First-principles data

MoAl4 (I4/m), (110) slab, 9.3 Å film / TM / density of states within about 0.2 eV of the Fermi level: 0.575 states/eV per atom
LaIrZn, (11-20) film, about 11 Å thick, with Pt for the outermost Ir / N12 / density of states within about 0.2 eV of the Fermi level: 0.689 states/eV per atom
ScCoGe (P-62m), (10-10) slab, 11.0 Å film / PBEsol / density of states within about 0.2 eV of the Fermi level: 0.870 states/eV per atom
BiTeSe4 (P2/m), sheet, 2 layers / rVV10 / density of states within about 0.2 eV of the Fermi level: 0.529 states/eV per atom
Sc4In2O (I4/mmm), (001) slab, 15.1 Å film / v2-sregTM / density of states within about 0.2 eV of the Fermi level: 0.542 states/eV per atom
Hf2RuRh (P4/mmm), (110) slab, 9.1 Å film / BLYP / density of states within about 0.2 eV of the Fermi level: 0.538 states/eV per atom
Ti3Ge (Cmcm), (001) slab, 9.1 Å film / PBEsol / density of states within about 0.2 eV of the Fermi level: 1.387 states/eV per atom
Ru4Ni3, (100) film, about 8 Å thick ({221} on the underlying cubic axes) / TM / density of states within about 0.2 eV of the Fermi level: 1.394 states/eV per atom
Ir5Co (P-62m), (10-10) slab, 8.1 Å film / r2SCAN (remark: not the ground state) / density of states within about 0.2 eV of the Fermi level: 1.213 states/eV per atom / spin polarisation near the Fermi level: -16.17 % / largest spin moment on one atom: 1.890 μB
Sc2Pt2Ga (Immm), (100) slab, 6.3 Å film / optB88-vdW / density of states within about 0.2 eV of the Fermi level: 0.787 states/eV per atom
CrZn4, (110) film, about 13 Å thick ({210} on the underlying cubic axes), with Cu for the outermost Zn / HSE06 / density of states within about 0.2 eV of the Fermi level: 0.261 states/eV per atom / spin polarisation near the Fermi level: -20.76 %
Ca4Au2Ge (R-3m) / v2-sregTM / density of states within about 0.2 eV of the Fermi level: 0.316 states/eV per atom
YPdNiIn (F-43m), (110) surface, 7.0 Å film / N12 / density of states within about 0.2 eV of the Fermi level: 0.704 states/eV per atom
hcp Ba, (0001) slab, 3.6 Å film / MS-PBEl / density of states within about 0.2 eV of the Fermi level: 4.734 states/eV per atom
RuPdAs (F-43m), (110) surface, 12.1 Å film / HSEsol+SOC / density of states within about 0.2 eV of the Fermi level: 0.467 states/eV per atom
NiAl2 (C2/m) / r2SCAN / density of states within about 0.2 eV of the Fermi level: 0.374 states/eV per atom
ScCu2Si (Cmcm), (001) slab, 12.6 Å film / PBEsol / density of states within about 0.2 eV of the Fermi level: 0.349 states/eV per atom
SrRuGa (P4/nmm), (101) surface, 15.1 Å film / MS1 / density of states within about 0.2 eV of the Fermi level: 0.505 states/eV per atom
FeCo8 (I4/mmm), (100) slab, 14.8 Å film / optPBE-vdW / density of states within about 0.2 eV of the Fermi level: 1.114 states/eV per atom / spin polarisation near the Fermi level: -69.40 % / largest spin moment on one atom: 2.505 μB
HfMoO4 (Cmmm), (100) surface, 10.0 Å film / PBEsol / density of states within about 0.2 eV of the Fermi level: 0.417 states/eV per atom / spin polarisation near the Fermi level: 90.66 % / largest spin moment on one atom: 1.327 μB
VNi5 (C2/m), (110) slab, 12.5 Å film / N12 / density of states within about 0.2 eV of the Fermi level: 1.031 states/eV per atom
Y2SiSe (I41/amd) / MS0 / density of states within about 0.2 eV of the Fermi level: 0.124 states/eV per atom
Ag5Al, (11-20) film, about 9 Å thick ({110} on the underlying cubic axes) / r2SCAN / density of states within about 0.2 eV of the Fermi level: 0.335 states/eV per atom
La2C2O (C2/c) / TM / density of states within about 0.2 eV of the Fermi level: 0.376 states/eV per atom
Sc4FeAl3 (P4/mmm), (110) slab, 11.3 Å film / PBEsol / density of states within about 0.2 eV of the Fermi level: 0.821 states/eV per atom
LaRhSn2 (Cmcm), (001) surface, 6.9 Å film / r²SCAN+SOC / density of states within about 0.2 eV of the Fermi level: 0.699 states/eV per atom
RhPt2, (001) film, about 12 Å thick, with Pd for the outermost Pt / HSE06 / density of states within about 0.2 eV of the Fermi level: 1.179 states/eV per atom
Ti2GaSi3 (Amm2), (010) surface, 5.3 Å film / rMS-RPBEl / density of states within about 0.2 eV of the Fermi level: 0.879 states/eV per atom
MgNi6Ga8 (R-3), (0001) slab, 9.6 Å film / r²SCAN+rVV10 / density of states within about 0.2 eV of the Fermi level: 0.288 states/eV per atom
Ag3Te2 (P-42_1m), (001) slab, 10.2 Å film / r²SCAN+SOC / density of states within about 0.2 eV of the Fermi level: 0.591 states/eV per atom
Y3Rh2Au3, (10-10) film, about 12 Å thick (on the ordered crystal's own axes) / LDA / density of states within about 0.2 eV of the Fermi level: 0.445 states/eV per atom
Ir5Co4 (I4/mmm), (100) slab, 7.8 Å film / PBEsol (remark: not the ground state) / density of states within about 0.2 eV of the Fermi level: 1.492 states/eV per atom / spin polarisation near the Fermi level: -6.65 % / largest spin moment on one atom: 1.841 μB